Computed values

According to scalar-relativistic CCSD(T), a two-atom system of uncharged Co and Mo in free space (lowest-energy electronic solution found, vs. two non-interacting atoms) (remark: not checked against measurements) has an interaction energy (0.3 Å apart) of 7399.4 eV, an interaction energy (0.35 Å apart) of 4949.9 eV, an interaction energy (0.4 Å apart) of 3449.1 eV, an interaction energy (0.45 Å apart) of 2458.6 eV, an interaction energy (0.5 Å apart) of 1796.6 eV and an interaction energy (0.6 Å apart) of 997.0 eV.
According to ωB97M-V//PBE0-D3(BJ) in PySCF, the gas-phase reaction AlMe2(vinyl) → AlHMe2 + C2H2 (remark: not checked against measurements) has a reaction enthalpy at 298 K of 184.8 kJ/mol.
According to ωB97M-V//ωB97X-D3(BJ), the gas-phase dissociative electron attachment e⁻ + Al(C5Me5)Me → Al(C5Me5) + CH3⁻ (remark: not checked against measurements) has a thermochemical threshold energy at 0 K of 0.96 eV.
According to ωB97M-V/SMD//B3LYP-D4, the aqueous cleavage of the Sn-O bond of Sn(OH)3-OGa(OH)2(H2O) (a cluster model of an oxide of In, Ga, Zn or Sn, such as IGZO or ITO) by H3PO4 (3 further explicit waters, etchant at 1 mol/L, a path on which the metal first binds the new group) (remark: this method missed its lab check; includes the metal's uptake of water; the metal may hold too few waters; forms with a further bridge, which can be much lower, were left out) has an electronic energy of the reactant complex relative to the separated reactants of -124.3 kJ/mol, an electronic energy of the first transition state relative to the separated reactants (Sn-O forms) of -131.2 kJ/mol, an electronic energy of the first intermediate relative to the separated reactants (with the bond whole and a new group other than water on the metal) of -149.2 kJ/mol, an electronic energy of the second transition state relative to the separated reactants (2 H transfers) of -141.3 kJ/mol, an electronic energy of the second intermediate relative to the separated reactants (with the bond whole and a new group other than water on the metal) of -178.5 kJ/mol and an electronic energy of the third transition state relative to the separated reactants (Sn-O forms) of -149.0 kJ/mol.
At the ωB97X-D3(BJ) level, gaseous InH3(NHMe2) (name: (dimethylamine)trihydridoindium) shows a zero-point energy of 3.102 eV.
At the DD-PBE0 level, the N-for-O substitution in amorphous In-Ga oxide with 2 In to every 1 Ga (where the host O had one 1.83 Å bond to Ga and two bonds to In of 2.11 and 2.19 Å) (remark: a learned potential made the glass; not checked against measurements, and a related check on crystals missed; a single hole may be bound too weakly; one site in one model) shows an effective correlation energy U of 0.59 eV.
According to scalar-relativistic MP2, a two-atom system of uncharged In and Ta in free space (lowest state found, impact parameter b = 0, vs. Ecm) (remark: not checked against measurements; lacks spin-orbit coupling, which matters here) has a distance of closest approach (at 1 eV) of 2.107 Å, a distance of closest approach (at 3 eV) of 1.985 Å, a distance of closest approach (at 10 eV) of 1.772 Å, a distance of closest approach (at 30 eV) of 1.523 Å and a distance of closest approach (at 100 eV) of 1.228 Å.
At the r2SCAN on HSE06 geometries level, H_i–O_i in low quartz (SiO2) (charge 0, spin 1/2, about C1 symmetry, nucleus: O with 2 Si at 1.64 to 1.68 Å, 2.08 Å from the atom with the most spin) (remark: in a test radical the isotropic part was over 25% off the all-electron value) shows an isotropic ¹⁷O hyperfine coupling a of -41.0 MHz and an axial ¹⁷O hyperfine coupling b (A∥ = a + 2b) of -46.2 MHz.
At the ωB97M(2)//PBE0-D3(BJ) level, the gas-phase reaction [Ti(NH2)4]2 → 2 Ti(NH2)4 (remark: not checked against measurements) shows a dissociation enthalpy at 298 K of 118.5 kJ/mol.
At the rev-vdW-DF2//r2SCAN+rVV10 level, the reaction H2 → H* + H* (with one H going to the surface's O) on Mo(110) with a (2×1) overlayer of 0.5 ML O in threefold hollow sites (A = 1.12 nm² per cell) (remark: r2SCAN+rVV10 missed its lab check on barriers) shows an activation barrier (from the adsorbed state) of 0.67 eV and a transition-state energy (relative to the separated reactants) of 0.64 eV.
According to rev-vdW-DF2, Ru(10-15) with adsorbed CCHCHC has a net Bader charge on the adsorbate of -1.11 e, a work function change on adsorption (one adsorbate per 1.35 nm²) of -0.23 eV and a highest harmonic wavenumber of the adsorbate of 3040 cm-1.
According to r2SCAN, Hf on Al's site in Al in Fm-3m (remark: the same calculation in PBEsol missed its lab check) has an isotropic principal value of the elastic dipole (positive if it expands the crystal) of 4.2 eV.
According to transition-state theory on r2SCAN+rVV10, the reaction imidazole → N2C3H3* + H* (by N-H scission, opening one of the surface's Si-N bonds) on a-Si3N4 with 4.3 NH2/nm² and 4.3 NH/nm² (in-plane cell area 1.16 nm², pressure of the gas 10 Pa) (remark: this method missed its lab check on sticking probabilities; its edge-sharing tetrahedra may be unusually reactive; one patch of a glass that a learned potential made; the slab has a lower form) has a Arrhenius activation energy of the reaction from the adsorbed state (250 °C) of 0.98 eV, a log10 of the prefactor of the reaction from the adsorbed state in s⁻¹ (250 °C) of 12.5, a log10 of the rate constant of the reaction from the adsorbed state in s⁻¹ (250 °C) of 3.1, a log10 of the reverse rate constant in s⁻¹ (250 °C) of 4.7 and a log10 of the forward rate per site in s⁻¹, ignoring the reverse reaction (250 °C) of -1.4.
At the scalar-relativistic CCSD(T) level, an isolated pair of neutral Tc and Te atoms (lowest electronic state found, classical scattering by the repulsive part of the potential, by centre-of-mass energy) (remark: not checked against measurements; less sure, as one determinant describes the pair poorly) shows a momentum-transfer cross section (at 100 eV) of 5.48 Å², a momentum-transfer cross section (at 300 eV) of 3.50 Å², a momentum-transfer cross section (at 1000 eV) of 1.93 Å² and a momentum-transfer cross section (at 3000 eV) of 1.05 Å².
At the ωB97M-V/SMD//B3LYP-D4 level, the reaction of the silicon oxynitride model cluster Si(NH2)2(OH)-OSiH3 with aqueous HF2⁻ to break the Si–O bond (plus 3 explicit H2O, etchant conc. 1 M, proceeding associatively on a path other than the lowest found) (remark: this method missed its lab check) shows a Gibbs energy barrier at 25 °C (largest rise from the reactants or any minimum reached first) of 76.4 kJ/mol.
According to transition-state theory on rev-vdW-DF2//r2SCAN+rVV10 (no better than guessing on published processes), the initial uptake of bis(ethylcyclopentadienyl)ruthenium after the inhibitor trimethoxy(phenyl)silane (100 Pa; a full layer wherever it stays) on clean (100) face of TiN versus amorphous Si3N4 carrying 4.3 NH2 and 4.3 NH groups per square nanometer (P_prec = 10 Pa) (remark: this method missed its lab check on sticking probabilities; first steps on ideal surfaces, not a film's selectivity; one patch of a glass that a learned potential made; the limits are for a further step that takes 1 s or no time; the slab has a lower form; this approach missed its lab check on selectivity; uptake on Si3N4 is rough; uptake on TiN(100) may be too low) has a lower limit of log10 of the uptake rate on TiN(100) over that on Si3N4 (250 °C) of 12.1, a lower limit of log10 of the uptake rate on TiN(100) over that on Si3N4 (350 °C) of 10.2, a upper limit of log10 of the uptake rate on TiN(100) over that on Si3N4 (250 °C) of 15.2 and a upper limit of log10 of the uptake rate on TiN(100) over that on Si3N4 (350 °C) of 12.9.